Calculated properties

[DFT (PBEsol)] α-cristobalite SiO2(101) with 4.9 single silanols per nm², band of the bend of OH bonded to Si (mixed with the Si-O stretch of O bonded to Hf and Si; the higher in wavenumber of 2 such; one mode per cell) at the reacting site before the step O-Hf(C5H5)(OH)2* + H2O → O-Hf(OH)3* + CpH (earlier: HfCp(NMe2)3 binds at O-H and loses NMe2 as HNMe2, then H2O replaces the grafted group's NMe2 with OH, releasing HNMe2 (twice)), 1.6 nm² cell (remark: not checked against measurements): infrared intensity I_⊥ (per cell, field perpendicular to the surface plane) = 65 km/mol